Simulation summary

- Pt3GeO4 (space group Cm): rev-vdW-DF2 mean distance from the Pt site to its 4 nearest neighbours 2.235 Å